DFT results

Q: What does a test of r2SCAN+U's magnetic order (no splitting calculated) give for NiAs2O6 (P42/mnm) (remark: not an altermagnet)?
A: The average altermagnetic spin splitting (HSE06) is 0.000 eV.

Task: estimate the a test of r2SCAN's magnetic order (no splitting calculated) result for Gd2TiO5 (Pnma) (remark: not an altermagnet).
Answer: average altermagnetic spin splitting (HSE06) 0.000 eV

Q: What does a test of r2SCAN's magnetic order (no splitting calculated) give for CsCr2F6 (Imma) (remark: not an altermagnet)?
A: The average altermagnetic spin splitting (HSE06) is 0.000 eV.

Q: What does a study of an altermagnet's splitting in HSE06 (with r2SCAN's k-mesh correction) give for Li2Ba2Mn6P4OSe2 (I4/mmm) (remark: from a coarse k-mesh)?
A: The average altermagnetic spin splitting (HSE06) is 0.090 eV.

Q: What does HSE give for BeMn2TeF4 (P-4)?
A: The average altermagnetic spin splitting (HSE06) is 0.427 eV.

Q: What does HSE give for Fe2O3 (iron oxide) (Cmc21)?
A: The average altermagnetic spin splitting (HSE06) is 0.030 eV.

Task: estimate the a test of r2SCAN's magnetic order (no splitting calculated) result for BaIrO4 (P-1) (remark: not an altermagnet).
Answer: average altermagnetic spin splitting (HSE06) 0.000 eV

Task: estimate the HSE result for GaV2O4 (gallium vanadium oxide) (I-4m2).
Answer: average altermagnetic spin splitting (HSE06) 0.130 eV

Q: What does HSE give for KMn2AsTe (I4mm)?
A: The average altermagnetic spin splitting (HSE06) is 0.320 eV.

Q: What does a test of r2SCAN+U's magnetic order (no splitting calculated) give for MnF3 (manganese fluoride) (C2/c)?
A: The average altermagnetic spin splitting (HSE06) is 0.000 eV.

Task: estimate the HSE result for La2Y2MnFe3O12 (P21/c).
Answer: average altermagnetic spin splitting (HSE06) 0.043 eV

Q: What does a study of an altermagnet's splitting in HSE06 (with r2SCAN+U's k-mesh correction) give for CoF2 (P42/mnm) (remark: from a coarse k-mesh)?
A: The average altermagnetic spin splitting (HSE06) is 0.021 eV.

Q: What does a test of r2SCAN+U's magnetic order (no splitting calculated) give for SrV2O5 (strontium vanadium oxide) (C2/c) (remark: not an altermagnet, but too close in energy to one to be ranked)?
A: The average altermagnetic spin splitting (HSE06) is 0.000 eV.

Task: estimate the a test of r2SCAN+U's magnetic order (no splitting calculated) result for CuTiO3 (copper titanium oxide) (Cc) (remark: not an altermagnet).
Answer: average altermagnetic spin splitting (HSE06) 0.000 eV

Q: What does a test of r2SCAN+U's magnetic order (no splitting calculated) give for ZnMoO3 (zinc molybdenum oxide) (C2/c) (remark: not an altermagnet)?
A: The average altermagnetic spin splitting (HSE06) is 0.000 eV.

Q: What does HSE give for LiMnO2 (lithium manganese oxide) (C2/c)?
A: The average altermagnetic spin splitting (HSE06) is 0.162 eV.